Within HSE06 hybrid DFT, F on Te's site in zinc-blende CdTe (F-43m) (in its lowest form at each charge) (remark: not checked against measurements) is found to have a (+1/-1) charge transition level above the VBM at -1.5% hydrostatic volume change of 1.396 eV, a thermodynamic transition level +1/-1 above the valence band edge for -2% biaxial strain on (001), in the most stable defect orientation of 1.304 eV, a defect level E(+1/-1) − Ev in the most stable orientation, uniaxially stressed along [110] to -1% strain of 1.414 eV and a defect level E(+1/-1) − Ev in the most stable orientation, uniaxially stressed along [110] to +1% strain of 1.465 eV.